First-principles data

PBEsol with a finer k-mesh on r²SCAN+rVV10 geometries run on (0001)-oriented wurtzite AlN between shorted (111)-oriented aluminum electrodes, 8 cation planes thick, fcc Al strained to fit the film, abrupt single-domain model, polarized from bottom to top, with one N vacancy in the layer of cation plane 4 from the bottom, one per 58 Å², neutral cell (remark: not checked against measurements; an electrode reconstructed) finished: ΔE_vac (ref. N₂, 0 K, uncorrected) = 5.28 eV
LDA on r²SCAN+rVV10 geometries run on a shorted capacitor of wurtzite Al0.67Sc0.33N (0001) between Ti-ended TiN(111) electrodes, 8 cation planes thick, ordered alloy with zigzag chains of the rarer cation, rock-salt TiN strained to fit the film, abrupt single-domain model, polarized from bottom to top, with one N vacancy in the layer of cation plane 2 from the bottom, one per 55 Å², neutral cell (remark: not checked against measurements; the electrode is strained by up to 5.6%) finished: ΔE_vac (ref. N₂, 0 K, uncorrected) = 4.97 eV